DFT results

Bi2InSbTe6 [Pm], nanosheet, 2L
functional: HSE06 hybrid DFT
remark: doubtful
ionization energy: 5.22 eV

(10-10) TiMoN2 surface [P-3m1], 9.8-Å-thick slab
functional: BLYP
work function: 3.93 eV

(11-20) In3P2As surface [P3m1], 6.4-Å-thick slab
functional: r2SCAN meta-GGA
average nearest-neighbor distance: 2.552 Å
film thickness t from the outermost nuclear positions: 4.850 Å
shortest interatomic contact: 2.516 Å

W2MoGeSi5 [P1], Pb-on-Ge substitution, 1 of 4 replaced
functional: r²SCAN+SOC
N(E) within ~0.4 eV of E_F: 0.122 states/eV per atom

β-zirconium nitride chloride, nanosheet, 1L nanosheet
functional: vdW-DF-C09
cleaving energy: 0.31 J m-2

(010) YTaSi2 surface [Pmc2_1], 15.9-Å-thick slab
functional: r2SCAN meta-GGA
remark: doubtful: it includes the strain energy of another functional's geometry
surface energy γ: 1.56 J m-2

In3Al2PAs4 [R3m], (11-20) surface, 8.4 Å film
functional: GGA-PBEsol
CBM depth below vacuum: 3.84 eV

lithium bismuthate [R-3]
functional: r²SCAN+rVV10
Voigt–Reuss–Hill shear modulus: 25.82 GPa
aggregate Young's modulus Y (VRH): 69.46 GPa
second-order elastic constant C11: 182.0 GPa
second-order elastic constant C12: 87.86 GPa
second-order elastic constant C13: 22.84 GPa
second-order elastic constant C33: 98.90 GPa

Ga2AlN2As [P3m1], O-on-N substitution (next to 1 Al and 3 Ga), O doping level: 12.5%
functional: GGA-PBEsol
remark: doubtful
N(E) within ~0.4 eV of E_F: 0.197 states/eV per atom

roquesite (copper indium sulfide), (110) facet, 7.9-Å-thick slab
functional: PBE+D3
remark: doubtful: it includes the strain energy of another functional's geometry
surface energy γ: 0.66 J m-2

germanane (germanium monohydride) [P-3m1], nanosheet, 1L nanosheet
functional: MS2
ionization energy: 5.08 eV

(101) cupric oxide surface [P4_2/mmc], 5.1-Å-thick slab
functional: GGA-PBE
surface energy γ: 0.45 J m-2